Computed values

## low-density a-InGaZnO<sub>4</sub> model with ρ = 4.75 g·cm⁻³, Ga atom (neighbours O at 1.81, 1.82 and 1.84 Å; nearest metal In at 3.03 Å; 2.0 Å from the defect) at an O vacancy (charge +1; the missing O was bonded to 2 In and 1 Ga; nearest metals In at 1.8 Å, Ga at 2.0 Å, Zn at 3.0 Å, In at 3.1 Å and Ga at 3.4 Å)
HSE06 on r2SCAN geometries results
remark: not checked against measurements; a learned potential made the glass; this method's Ga and In couplings were 30 to 70% too small in two measured radicals; the isotropic part lacks core polarization; this form is never the stable one in HSE06
a<sub>iso</sub> for ⁶⁹Ga: 725 MHz
smallest-magnitude principal component of the ⁶⁹Ga HFC tensor: 670 MHz
intermediate-magnitude principal component of the gallium-69 hyperfine interaction: 672 MHz
⁶⁹Ga hyperfine tensor eigenvalue of greatest magnitude: 832 MHz

## amorphous Ga<sub>2</sub>O<sub>3</sub> (a-Ga<sub>2</sub>O<sub>3</sub>), Ga atom (neighbours O at 1.85, 1.89, 1.95 and 2.32 Å; nearest metal Ga at 2.89 Å; 2.04 Å from the defect) with the most spin in its sphere at an O vacancy holding one H (charge 0; as H on metal; the missing O was bonded to 3 Ga; nearest metals Ga at 1.6 Å, Ga at 2.0 Å, Ga at 2.1 Å, Ga at 3.3 Å and Ga at 3.4 Å)
LAK on r2SCAN geometries results
remark: not checked against measurements; a learned potential made the glass; the isotropic part lacks core polarization; this form is never the stable one in HSE06
a<sub>iso</sub> for ⁶⁹Ga: 1857 MHz
smallest-magnitude principal component of the ⁶⁹Ga HFC tensor: 1794 MHz
intermediate-magnitude principal component of the gallium-69 hyperfine interaction: 1799 MHz
⁶⁹Ga hyperfine tensor eigenvalue of greatest magnitude: 1979 MHz

## amorphous Ga-Zn-O with Ga:Zn = 5:1, Ga atom (neighbours O at 1.84, 1.85, 1.85 and 1.96 Å; nearest metal Ga at 3.04 Å; 4.51 Å from the defect) at an O vacancy (charge +1; the missing O was bonded to 3 Ga; nearest metals Ga at 1.6 Å, Ga at 2.0 Å, Ga at 2.1 Å, Zn at 3.1 Å and Ga at 3.1 Å)
HSE06 on r2SCAN geometries results
remark: not checked against measurements; a learned potential made the glass; this method's Ga and In couplings were 30 to 70% too small in two measured radicals; the isotropic part lacks core polarization; this form is never the stable one in HSE06
a<sub>iso</sub> for ⁶⁹Ga: 105 MHz
smallest-magnitude principal component of the ⁶⁹Ga HFC tensor: 102 MHz
intermediate-magnitude principal component of the gallium-69 hyperfine interaction: 103 MHz
⁶⁹Ga hyperfine tensor eigenvalue of greatest magnitude: 111 MHz

## amorphous Ga-Zn oxide (Ga:Zn = 1:1), Ga atom (neighbours O at 1.80, 1.83, 1.91 and 1.96 Å; nearest metal Zn at 2.83 Å; 3.11 Å from the defect) at an O vacancy (charge +1; the missing O was bonded to 1 Ga and 3 Zn; nearest metals Zn at 1.6 Å, Zn at 1.7 Å, Zn at 2.4 Å, Ga at 3.1 Å and Ga at 3.3 Å)
LAK on r2SCAN geometries results
remark: not checked against measurements; a learned potential made the glass; the isotropic part lacks core polarization; this form is never the stable one in HSE06
a<sub>iso</sub> for ⁶⁹Ga: 36.5 MHz
smallest-magnitude principal component of the ⁶⁹Ga HFC tensor: 35.7 MHz
intermediate-magnitude principal component of the gallium-69 hyperfine interaction: 35.9 MHz
⁶⁹Ga hyperfine tensor eigenvalue of greatest magnitude: 37.8 MHz

## amorphous In-Ga-Zn oxide (In:Ga:Zn = 1:4:1), Ga atom (neighbours O at 1.83, 1.86 and 1.96 Å; H at 2.20 Å; nearest metal Ga at 3.01 Å; 1.87 Å from the defect) with the most spin in its sphere at an O vacancy holding two H (charge +1; as H2; the missing O was bonded to 3 Ga; nearest metals Ga at 1.9 Å, Ga at 2.4 Å, Ga at 2.8 Å, Ga at 3.0 Å and Ga at 3.2 Å)
HSE06 on r2SCAN geometries results
remark: not checked against measurements; a learned potential made the glass; this method's Ga and In couplings were 30 to 70% too small in two measured radicals; the isotropic part lacks core polarization; this form is never the stable one in HSE06
a<sub>iso</sub> for ⁶⁹Ga: 3538 MHz
smallest-magnitude principal component of the ⁶⁹Ga HFC tensor: 3453 MHz
intermediate-magnitude principal component of the gallium-69 hyperfine interaction: 3454 MHz
⁶⁹Ga hyperfine tensor eigenvalue of greatest magnitude: 3706 MHz

## amorphous mixed oxide of indium, gallium and zinc in the atomic proportions 1:3:2, Ga atom (neighbours O at 1.83, 1.85 and 1.91 Å; H at 1.62 Å; nearest metal Ga at 2.86 Å; 1.62 Å from the defect) at an O vacancy holding one H (charge 0; as H on metal; the missing O was bonded to 1 In and 3 Ga; nearest metals Ga at 1.7 Å, In at 2.2 Å, Ga at 2.3 Å, Ga at 2.4 Å and Ga at 3.0 Å)
r²SCAN results
remark: not checked against measurements; a learned potential made the glass; this method's Ga and In couplings were 30 to 70% too small in two measured radicals; the isotropic part lacks core polarization; this form is never the stable one in HSE06
a<sub>iso</sub> for ⁶⁹Ga: 196 MHz
smallest-magnitude principal component of the ⁶⁹Ga HFC tensor: 179 MHz
intermediate-magnitude principal component of the gallium-69 hyperfine interaction: 180 MHz
⁶⁹Ga hyperfine tensor eigenvalue of greatest magnitude: 230 MHz

## amorphous Ga-Zn-O with Ga:Zn = 2:1, Ga atom (neighbours O at 1.77, 1.83 and 1.83 Å; H at 1.73 Å; nearest metal Zn at 2.73 Å; 1.73 Å from the defect) at an O vacancy holding two H (charge +1; as two H on metals; the missing O was bonded to 2 Ga and 1 Zn; nearest metals Zn at 1.8 Å, Ga at 1.9 Å, Ga at 2.2 Å, Ga at 3.0 Å and Ga at 3.3 Å)
HSE06 on r2SCAN geometries results
remark: a learned potential made the glass; the structure isn't a minimum in HSE06; this method's Ga and In couplings were 30 to 70% too small in two measured radicals; the isotropic part lacks core polarization; this form is never the stable one in HSE06
a<sub>iso</sub> for ⁶⁹Ga: -39.3 MHz
smallest-magnitude principal component of the ⁶⁹Ga HFC tensor: 14.1 MHz
intermediate-magnitude principal component of the gallium-69 hyperfine interaction: -63.9 MHz
⁶⁹Ga hyperfine tensor eigenvalue of greatest magnitude: -68.0 MHz